Simulation summary

Crystal, Space group, Case, Method, Remark, Result
CaPd2Au4, I4/mmm, -, PET-MAD-S 1.6 (machine-learned potential), -, lowest optical phonon at the zone centre (negative if imaginary) 42.58 cm⁻¹
SnGe2STe2, P3m1, at 1 GPa, GGA-PBEsol, -, volume 24.9 Å³ per atom
YZr4O9, P1, at 2.5 GPa, r²SCAN, -, density of states within about 0.4 eV of the Fermi level 0.290 states/eV per atom
BaCaZn2In2, P-3m1, -, HSE, -, density of states within about 0.2 eV of the Fermi level 0.325 states/eV per atom; shear modulus (Hill average) 28.21 GPa; Young's modulus (Hill average) 67.78 GPa; elastic constant C11 91.70 GPa; elastic constant C12 21.74 GPa; elastic constant C13 14.89 GPa
HfTiSnPtSe8, P2/m, -, rVV10, doubtful: the cell and its end members may not have kept one structure, energy of mixing from Hf2SnPtSe8 and Ti2SnPtSe8 in the P2/m structure -1.813 meV/atom
CuAl, Pnma, -, PET-OMat-S (machine-learned potential), -, lowest optical phonon at the zone centre (negative if imaginary) 34.55 cm⁻¹
SrBaAgBi, F-43m, -, GGA-PBEsol, -, longitudinal speed of sound in a polycrystal 2.936 km/s; transverse speed of sound in a polycrystal 1.665 km/s; elastic Debye temperature 171.6 K
vanadium aluminum carbide MAX phase, P6_3/mmc, -0.5% biaxial strain in the (10-10) plane, GGA-PBEsol, -, electron-phonon coupling constant λ 0.255; electrons' mean free path at 300 K 8.352 nm
AuZnGaSe3, Cm, -, r²SCAN, -, mean distance from the Au site to its 4 nearest neighbours 2.604 Å
HgCd4SeTe4, R3m, "+1.5% biaxial strain in the (0001) plane, other dimensions held", r²SCAN, -, "energy relative to the unstrained cell 4.484 meV/atom; mean in-plane stress, positive in tension 1.364 GPa"
LaZrNi2Ge2, P-3m1, -, HSE, -, volume 18.3 Å³ per atom
Li2BaMg2Si2, R-3m, -, GGA-PBEsol, -, formation energy -0.33 eV per atom
WPd2Ag, P4/mmm, +0.75% biaxial strain in the (001) plane, GGA-PBEsol, -, volume 15.3 Å³ per atom
half-Heusler HfPtGe, -, +1.6% biaxial strain in the (111) plane, r²SCAN, -, lattice constant a 6.169 Å; density 12.63 g/cm³; mean distance to the nearest neighbour 2.637 Å; shortest distance from Ge to its first shell of neighbours 2.632 Å; longest distance from Ge to its first shell of neighbours 2.684 Å; strain normal to the (111) plane -1.184 %
Pb2SnS2Te, P-3m1, -, rSCAN, doubtful: it includes the strain energy of another functional's geometry, formation energy -0.49 eV per atom
Hf4P, Pm-3m, -, GGA-PBEsol, -, density of states within about 0.2 eV of the Fermi level 1.039 states/eV per atom; shear modulus (Hill average) 60.19 GPa; Young's modulus (Hill average) 155.4 GPa; elastic constant C11 276.0 GPa; elastic constant C12 47.89 GPa; elastic constant C44 38.08 GPa